{"formula": "gas-phase reaction GeMe2F2 → GeMeF2 + Me", "xc": "ωB97M-V//PBE0-D3(BJ)", "BDE_298 [kJ/mol]": 342.2, "Gibbs free energy of reaction at 298 K and 1 bar [kJ/mol]": 292, "Gibbs free energy of reaction at 500 K and 1 bar [kJ/mol]": 258, "Gibbs free energy of reaction at 700 K and 1 bar [kJ/mol]": 224}
{"formula": "gas-phase reaction Sc(OAc)3 → Sc(OAc)2 + OAc", "xc": "r2SCAN-D4//PBE0-D3(BJ)", "remark": "not checked against measurements", "BDE_298 [kJ/mol]": 528.2}
{"formula": "the gas-phase reaction Mo(NtBu)2(NEtMe)2 → Mo(NtBu)2(NEtMe) + NEtMe", "xc": "PBE0-D3(BJ)", "remark": "not checked against measurements", "BDE_298 [kJ/mol]": 302.9, "molar reaction entropy Δ_rS_m at 298 K and 1 bar [J/(mol K)]": 214}
{"formula": "the gas-phase reaction Ir(allyl)(CO)2 → Ir(CO)2 + allyl", "xc": "PBE0-D3(BJ)", "remark": "not checked against measurements; spin-orbit coupling is treated only roughly", "BDE_298 [kJ/mol]": 333.3, "molar reaction entropy Δ_rS_m at 298 K and 1 bar [J/(mol K)]": 175}
{"formula": "the gas-phase reaction AlBr3(C2H4) → AlBr3 + C2H4", "xc": "r2SCAN-D4//PBE0-D3(BJ)", "remark": "this method missed its lab check", "BDE_298 [kJ/mol]": 50.8}
{"formula": "gas-phase reaction Ge(nBu)Cl3 → GeCl3 + nBu", "xc": "r2SCAN-D4//PBE0-D3(BJ)", "BDE_298 [kJ/mol]": 290.1}
{"formula": "the gas-phase reaction Sn(OMe)4 → Sn(OMe)3 + OMe", "xc": "ωB97M(2)//PBE0-D3(BJ)", "remark": "not checked against measurements", "BDE_298 [kJ/mol]": 309.4}
{"formula": "gas-phase reaction W(CO)5(NH3) → W(CO)5 + NH3", "xc": "ωB97M(2)//PBE0-D3(BJ)", "remark": "this method missed its lab check", "BDE_298 [kJ/mol]": 142.5}
{"formula": "gas-phase reaction CuCl → Cu + Cl", "xc": "ωB97M-V//PBE0-D3(BJ)", "BDE_298 [kJ/mol]": 374.9, "Gibbs free energy of reaction at 298 K and 1 bar [kJ/mol]": 347, "Gibbs free energy of reaction at 500 K and 1 bar [kJ/mol]": 327, "Gibbs free energy of reaction at 700 K and 1 bar [kJ/mol]": 307}
{"formula": "gas-phase reaction AlMe3(py) → AlMe3 + pyridine", "case": "py: pyridine", "xc": "PBE0-D3(BJ)", "remark": "this method missed its lab check", "BDE_298 [kJ/mol]": 109.4, "molar reaction entropy Δ_rS_m at 298 K and 1 bar [J/(mol K)]": 167}
{"formula": "the gas-phase reaction GaMe2(hmds) → GaMe2 + hmds", "case": "hmds: bis(trimethylsilyl)amido", "xc": "PBE0-D3(BJ)", "remark": "not checked against measurements", "BDE_298 [kJ/mol]": 390.1, "molar reaction entropy Δ_rS_m at 298 K and 1 bar [J/(mol K)]": 215}
{"formula": "the gas-phase reaction Ge(iBu)Cl3 → GeCl3 + iBu", "xc": "r2SCAN-D4//PBE0-D3(BJ)", "BDE_298 [kJ/mol]": 290.9}
{"formula": "gas-phase reaction AlMe2(NC4H8) → AlMe2 + NC4H8", "case": "NC4H8: pyrrolidino", "xc": "ωB97M(2)//PBE0-D3(BJ)", "remark": "not checked against measurements", "BDE_298 [kJ/mol]": 399.2}
{"formula": "gas-phase reaction GaH2 → GaH + H", "xc": "r2SCAN-D4//PBE0-D3(BJ)", "remark": "not checked against measurements", "BDE_298 [kJ/mol]": 185.1}
{"formula": "gas-phase reaction WCl5(OiPr) → WCl4(OiPr) + Cl", "xc": "CCSD(T)//PBE0-D3(BJ)", "BDE_298 [kJ/mol]": 216.9}
{"formula": "the gas-phase reaction Cd(NH2)2 → Cd(NH2) + NH2", "xc": "r2SCAN-D4//PBE0-D3(BJ)", "remark": "not checked against measurements", "BDE_298 [kJ/mol]": 267.4}